Computed values

HfN [Fm-3m, #225]
functional: PBEsol on rescaled r2SCAN geometries
remark: not checked against measurements
area-normalized bulk ballistic conductance G_bal/A along [001] at room temperature: 1.08 ×10¹⁵ S/m²

amorphous La2Si2O7, reaction Si-O + CH3OH → Si-OCH3 + H-O of one molecule with one Si-O bond, at one 1.63 Å bond picked for a low transition state and for a low product, with the attacked Si bonded to 4 O, and the leaving O to 1 Si and 2 La at angles of 100° and 130° to the bond
functional: r2SCAN+rVV10
remark: a learned potential made the glass; other bonds change too; the highest of 2 saddles; includes a lasting rearrangement of the glass
ΔZPE‡ relative to the separated gas molecule and glass host: -0.03 eV

RuSi [Pm-3m, #221], Hf impurity, element-rich limits at μ_i = μ_i(pure element) or where a vacancy formation energy reaches zero, other compounds neglected
functional: optB86b-vdW on r2SCAN geometries
remark: the same calculation in r2SCAN missed its lab check; may not be converged with the cell's size; this route is in doubt
equilibrium E_a for Ru-vacancy-assisted diffusion from the ground-state site, Ru-rich: 6.63 eV
Si-rich equilibrium activation enthalpy of diffusion via V_Ru, with its most stable site as the zero of energy: 4.82 eV

V_In–H complex near the a-HfO2/a-In2O3 interface, in the amorphous In2O3, 0.8 Å away from interface 1
functional: r²SCAN
remark: one site in one model; includes a wider rearrangement of the stack; not checked against measurements
E_b(H) referenced to H interstitial 4.9 Å inside a-In2O3, bound > 0, E_F = E_V of a-In2O3: -0.31 eV

amorphous InGaZnO4 of low density (5.24 g/cm³), O atom (neighbours Ga at 1.83 Å (which has 4 O), Zn at 1.88 Å (3 O), Zn at 1.90 Å (3 O); 3.28 Å from the defect) at an O vacancy (charge 0; the missing O was bonded to 1 In and 2 Zn; nearest metals In at 1.7 Å, Zn at 1.7 Å, Zn at 2.9 Å, Ga at 3.1 Å and Ga at 3.3 Å)
functional: r2SCAN with a full core hole
remark: such values missed their lab check; a learned potential made the glass
O K-edge XANES onset shift (same atom, with defect minus without): 0.49 eV
O K-edge absorption centroid shift relative to the same atom without the defect: 0.07 eV

amorphous phase of In-Ga-Zn-O with 5:1:6 cation stoichiometry, O atom (bonded to 2 In and 2 Zn; 3.18 Å from the defect) at an O vacancy holding two H (charge +2; as one H on metal and a hydroxyl; the missing O was bonded to 1 In and 2 Zn; nearest metals Zn at 1.9 Å, Zn at 2.0 Å, In at 2.2 Å, Zn at 2.7 Å and Zn at 3.1 Å)
functional: HSE06 on r2SCAN geometries
remark: such values missed their lab check; a learned potential made the glass
¹⁷O quadrupole coupling constant (C_Q): 1.96 MHz

reaction SiHCl3* → SiCl3* + H* on Si-terminated PtSi(011) (axes b < a < c) precovered with 3.8 CH2CHCH2 per nm², supercell area of 1.58 nm²
functional: harmonic transition-state theory on optB88-vdW//rev-vdW-DF2
remark: the same calculation in rev-vdW-DF2 missed its lab check on clean surfaces' barriers; the barrier may be too high, as the path starts above the reactants' lowest state; may be too fast, as any rise to the separated fragments isn't counted
200 °C forward rate constant, log10(k/s⁻¹): 3.4
300 °C forward rate constant, log10(k/s⁻¹): 4.9
400 °C forward rate constant, log10(k/s⁻¹): 6.0
log₁₀ of the reaction probability per gas-surface collision at 300 °C, without blocking by the layer: -6.3

clean AlN(10-10), C atom (in C10H24N3W; bonded to N and 3 C; one of 2 alike) of reacted W(NtBu)2(NMe2)2 (split into C10H24N3W (on Al and N) and C2H6N (on Al)), adsorbate coverage of 0.59 per nm²
functional: r2SCAN ΔSCF on r2SCAN+rVV10 geometries
remark: its lab check passed, but had no case like this; other products may be lower
C 1s BE (vs. E_vac of the adsorbate-free surface, one-point calibration to experiment): 291.25 eV

RuTi [Pm-3m, #221], N at an interstitial site, N at its preferred site, with 2 Ru and 4 Ti in its coordination shell
functional: r²SCAN
shortest nitrogen-ruthenium distance: 1.93 Å
shortest nitrogen-titanium distance: 2.09 Å
distance between the N atom and the closest Ru site of the perfect lattice: 1.53 Å

elementary step Ir(acac)(CO)2* → Ir(CH3C(O)CC(CH3)O)(CO)2* + H* on B-precovered Ir(211) (2.2 B/nm²), 1.82 nm² cell, acac: acetylacetonate
functional: harmonic transition-state theory on optB88-vdW//rev-vdW-DF2
remark: the same calculation in rev-vdW-DF2 missed its lab check on clean surfaces' barriers; may be too fast, as any rise to the separated fragments isn't counted
200 °C forward rate constant, log10(k/s⁻¹): 1.3
300 °C forward rate constant, log10(k/s⁻¹): 3.2
400 °C forward rate constant, log10(k/s⁻¹): 4.5
log10 of the reactive sticking coefficient at 300 °C: 0.0

fifth transition state in the aqueous cleavage of the Ge-O bond of GeF3-OSi(OH)3 (a cluster model of a silicate of Ge) by H3PO4, 3 further explicit waters, etchant at 1 mol/L, associative path; at this point: H transfer
functional: ωB97M-V/SMD//B3LYP-D4
WBI(Ge–O_leaving): 0.42
IAO-derived charge of the germanium center: 1.83 e
leaving-oxygen IAO charge: -0.83 e

baddeleyite (ZrO2), defect pair of an O vacancy and La replacing Zr, charge +2, spin 1/2, on the O site with 3 Zr at a mean 2.09 Å, about C1 symmetry, nucleus: Zr with 7 O at 2.04 to 2.62 Å, 2.62 Å from the atom with the most spin
functional: r2SCAN on HSE06 geometries
remark: the isotropic part is numerically unsure by about 3 MHz; the isotropic part lacks core polarization; in a test radical the isotropic part was over 25% off the all-electron value
⁹¹Zr isotropic hyperfine coupling constant: 2.50 MHz

SnS-type Janus monolayer SnSiTe2 having Si–Te atoms on the top face and Sn–Te atoms on the bottom face, coherent switching, fixed cell
functional: r²SCAN
remark: not checked against measurements; the gap closes away from the polar form, so it's sensitive to the k-mesh
ferroelectric switching barrier: 340.47 meV per 4-atom cell

alpha-Al2O3 [R-3c, #167], defect pair of La replacing Al and Ga replacing Al, charge +2, spin 1, about C1 symmetry, nucleus: Ga with 5 O at 1.82 to 2.13 Å, part of the defect, 2.37 Å from the atom with the most spin
functional: DD-PBE0 on HSE06 geometries
remark: the isotropic part lacks core polarization
isotropic hf interaction constant a of ⁶⁹Ga: -29.2 MHz
b(⁶⁹Ga) (axial hf term, A∥ = a + 2b): -1.13 MHz

O-site N near the a-Al2O3/a-InGaZnO4 interface, in the amorphous InGaZnO4, 6.6 Å away from interface 2
functional: r²SCAN
remark: one site in one model; one charge is only metastable; the glass itself may hold the carrier; includes a wider rearrangement of the stack; an unsure charge correction; the same calculation in HSE06 missed its lab check
(+4/+3) charge transition level above the a-InGaZnO4 VBM: 1.77 eV

pristine Ti(0001) surface, reaction TiCl4 → TiCl3* + Cl* (dissociative adsorption), 1.19 nm² supercell
functional: RPBE//r2SCAN+rVV10
remark: r2SCAN+rVV10 missed its lab check on barriers; its electronic state is in doubt; other bonds change too; r2SCAN+rVV10's magnetism here may be an artefact
E_TS − E(separated reactants): -3.20 eV
ΔE‡_rev, largest rise from a minimum to a saddle: 0.50 eV